Calculated properties

crystal & system & method & remark & Hf 4f7/2 core ionization energy (relative to the vacuum level of the surface with no adsorbate, calibrated using one experimental peak) [eV] \\
\hline
a-HfO2 (6.7 F/nm²) & surface Hf atom (bonded to 3 O and 3 F, and to O of the adsorbate; 2.7 Å below the adsorbate-free surface's top heavy atom) beside intact adsorbed iPrOH, surface coverage 0.84 nm⁻² & PBEsol ΔSCF on r2SCAN+rVV10 geometries & its lab check passed, but had no case like this; one small patch, and a learned potential made the glass; the surface is metastable, as it has a lower form; its calibration, in a metal, may not carry over; a bond of the surface opens; less sure for a transition metal in a compound & 22.15 \\